Simulation summary

A-type La₂O₃, Ni atom occupying a La lattice site (Ni(La)), charge 0, spin 3/2, about C3v symmetry, nucleus: La with 7 O at 2.34 to 2.74 Å, 3.34 Å from the atom with the most spin, mean of 3 alike | r²SCAN on HSE06 geometries (remark: hardly checked against measurements for such a metal; the isotropic part lacks core polarization) | ¹³⁹La isotropic hyperfine coupling constant: -2.13 MHz | axial component T of the ¹³⁹La A-tensor (A∥ = a_iso + 2T): 0.37 MHz